Computed values

* the gas-phase ion-pair formation e⁻ + RhCp(CO)(SMe2) → Rh(CO)(SMe2)⁺ + Cp⁻ + e⁻: ωB97M-V//ωB97X-D3(BJ) (remark: not checked against measurements; a ground state's spin is unsure) thermodynamic threshold energy at 0 K 8.24 eV
* the gas-phase dissociative electron attachment e⁻ + TiF4(py) → TiF3(py) + F⁻, py: pyridine: B2GP-PLYP-D3(BJ)//ωB97X-D3(BJ) (remark: not checked against measurements) thermodynamic threshold energy at 0 K 1.99 eV
* reaction Ru(NH2)(g) + e⁻ → Ru(g) + NH2⁺(g) + 2e⁻: ωB97M-V//ωB97X-D3(BJ) (remark: not checked against measurements; an atom's spin-orbit lowering may be too small) thermodynamic threshold energy at 0 K 13.93 eV
* gas-phase dissociative ionization e⁻ + InBr3(NCMe) → InBr3 + MeCN⁺ + 2 e⁻, NCMe: acetonitrile: PBE0-D3(BJ)//ωB97X-D3(BJ) (remark: not checked against measurements) thermodynamic threshold energy at 0 K 12.62 eV